Simulation summary

When Sn substituting for Bi in LaCu2BiO2Te2 [P4mm] (1 in 4) is calculated with PBEsol, the energy of substitution is -0.38 eV.
We ran PBEsol on substitutional iron on the gold site in auricupride (AuCu3) (1/8 substitution) (remark: doubtful) and found that its net μ_spin per cell is 2.441 Bohr magnetons.
When BaSbAsP [Cm] is calculated with PET-OMAD-S (machine-learned potential), the transverse acoustic velocity vT in polycrystalline form is 1.897 km/s and the Debye temperature from elastic wave velocities is 205.5 K.
When the (0 0 1) surface plane of TaTi2O6 [P42/mnm] (slab thickness = 8.9 Å) is calculated with HSE06, the E_vac − E_CBM is 3.20 eV.